The neutral cerium vacancy in trigonal Ce$_2$LaO$_3$ [P-3m1] (24-site supercell, all Δμ = 0 relative to the elemental phases) was studied in r²SCAN+D3(BJ)-ATM (remark: doubtful: it includes the strain energy of another functional's geometry), where its defect formation energy equals 1.88 eV.

A neutral N vacancy (next to 3 Hf and 3 Ti) in TiHfCN [R3m] (32-atom cell, from the pure elements) was studied in r2SCAN (remark: doubtful: it includes the strain energy of another functional's geometry), where its defect formation energy equals 3.40 eV.

The neutral nitrogen vacancy (site 1 of 2) in rhombohedral Ti$_4$CN$_3$ [R-3m] (32-site supercell, all Δμ = 0 relative to the elemental phases) was studied in SevenNet-0 (machine-learned potential), where its defect formation energy equals 2.80 eV.

A neutral germanium antisite on the silicon site (site 1 of 2) in trigonal Ge$_2$Si [P3m1] (24-atom simulation cell, Ge-rich chemical potentials) was studied in LDA (remark: doubtful: it includes the strain energy of another functional's geometry), where its defect formation energy equals 0.01 eV.

A neutral native oxygen interstitial in tetragonal ZrO$_2$ (24-atom simulation cell, O-rich chemical potentials) was studied in PBE (remark: doubtful: it includes the strain energy of another functional's geometry), where its defect formation energy equals 1.98 eV.

Within SevenNet-l3i5 (machine-learned potential), neutral iridium on the copper site in orthorhombic IrCoCu2Al4 [Cmm2] (32-atom cell, μi = μi(pure element)) is found to have a defect formation energy of -0.79 eV.

A neutral sulfur antisite on the selenium site in hexagonal NbMoS$_2$Se$_2$ [P-6m2] (24-site supercell, all Δμ = 0 relative to the elemental phases) was studied in optB88-vdW (remark: doubtful: it includes the strain energy of another functional's geometry), where its defect formation energy equals -0.70 eV.

A neutral silicon antisite on the platinum site in orthorhombic PtNiSi$_2$ [Pmn2$_1$] (32-site supercell, all Δμ = 0 relative to the elemental phases) was studied in r2SCAN (remark: doubtful: it includes the strain energy of another functional's geometry), where its defect formation energy equals 3.37 eV.

A neutral O vacancy (6-fold site) in Ba3SrTa2O9 [P-3m1] (30-atom cell, from the pure elements) was studied in PBE (remark: doubtful: it includes the strain energy of another functional's geometry), where its defect formation energy equals 6.26 eV.

The neutral oxygen vacancy (next to 4 Ca and 2 Cd) in tetragonal CaCdO$_2$ [P4/mmm] (32-site supercell, all Δμ = 0 relative to the elemental phases) was studied in PBEsol, where its defect formation energy equals 4.59 eV.

The neutral palladium vacancy in orthorhombic HfPdSi [Pnma] (24-site supercell, all Δμ = 0 relative to the elemental phases) was studied in PBEsol (remark: doubtful: it includes the strain energy of another functional's geometry), where its defect formation energy equals 3.08 eV.

A neutral native zirconium interstitial in rock-salt ZrAs (32-atom simulation cell, Zr-rich chemical potentials) was studied in SevenNet-0 (machine-learned potential), where its defect formation energy equals 3.81 eV.